Within r2SCAN+rVV10, (cyclopentadienyl)tris(dimethylamido)hafnium adsorbed on a full inhibitor layer of benzaldehyde (bound by benzaldehyde → C7H5O* + ½ H2; 2.0 per nm²), less one molecule per cell, on bare W(110) surface (1.48 nm² supercell) is found to have a shortest distance from the molecule's C to the surface's W of 2.13 Å, a height of the precursor's Hf above the undisturbed layer's top heavy atom of 2.2 Å and a net Bader charge of the adsorbed molecule of -0.94 e.
Within r2SCAN+rVV10, aniline adsorbed on bare WC(0001), ending in W (0.88 nm² supercell) is found to have a shortest distance from the molecule's C to the surface's W of 2.21 Å, a shortest distance from the molecule's N to the surface's W of 2.29 Å, an elongation of the molecule's most stretched C-C bond on adsorption of 5 % and a net Bader charge of the adsorbed molecule of -1.01 e.